Simulation summary

HSE06 run on B₃NP₂ [#44], +1.5% uniaxial strain along [010] finished: calculated band-gap energy = 1.51 eV
LDA run on Rb2Zn2OSe2 [C2/m], -1% uniaxial strain along [100] finished: calculated band-gap energy = 1.91 eV
SCAN run on CoIrSb2Te2 [P21] finished: calculated band-gap energy = 0.49 eV
AM05 run on Ga₄B₃As₇ [#160] finished: calculated band-gap energy = 0.25 eV
r2SCANh run on BeHF [I212121], -1% biaxial strain in the (100) plane finished: calculated band-gap energy = 7.83 eV
WC run on wurtzite BP, +1% uniaxial strain along [11-20] finished: calculated band-gap energy = 0.91 eV; vs experiment: unstrained BP (zinc blende, F-43m): band gap 2.0 eV
DD-r2SCANH run on NaRb₂AsBr₂Cl₄ [#139], on the lattice of Cs2NaAsBr2Cl4 finished: calculated band-gap energy = 4.87 eV
PBEsol run on In₃AgLa₂ [#8] finished: calculated band-gap energy = 0.00 eV
DD-PBE0 run on Sr2ZrMnO6 [Fm-3m] (remark: not the ground state) finished: calculated band-gap energy = 3.32 eV
PBEsol run on ordered Mg₀.₇₅Hg₀.₂₅S [#65] finished: calculated band-gap energy = 0.16 eV
HSE06 run on BeCdSSe [#31], +1.6% biaxial strain in the (001) plane finished: calculated band-gap energy = 2.94 eV
PBEsol+DMFT run on RhLaP [#109], -2.4% uniaxial strain along [110] finished: calculated band-gap energy = 0.00 eV; vs experiment: unstrained RhLaP (I41md): band gap 0 eV (a metal, no gap)
r2SCAN run on SnCdCs₂I₆ [#225] finished: calculated band-gap energy = 0.85 eV
LDA run on HAlO₂ [#160] (remark: doubtful: the cell isn't fully relaxed) finished: calculated band-gap energy = 5.97 eV
HSEsol run on MgBa [#51] finished: calculated band-gap energy = 0.00 eV
HSE06 run on AlGaIn₂As₄ [#160] finished: calculated band-gap energy = 0.79 eV
HSE06 run on RuMn₂Si [#216] finished: calculated band-gap energy = 0.00 eV
HSE06 run on ZnV₂N [#166], on the lattice of Ti2ZnN finished: calculated band-gap energy = 0.00 eV
r2SCAN+rVV10 run on Pt₂TiSc [#123] finished: calculated band-gap energy = 0.00 eV
HSEsol run on NbHfC₂ [#166], +1% biaxial strain in the (11-20) plane finished: calculated band-gap energy = 0.00 eV
LDA run on scheelite WSrO₄, +1.6% uniaxial strain along [110], other dimensions held finished: calculated band-gap energy = 4.40 eV
TASK run on K₃FrI₄ [#65] finished: calculated band-gap energy = 6.92 eV
TASK run on InNa₂AsI₆ [#146] finished: calculated band-gap energy = 1.54 eV
MS-B86bl run on GaIn₂Ag₃Pd₃Pt₃ [#35] finished: calculated band-gap energy = 0.00 eV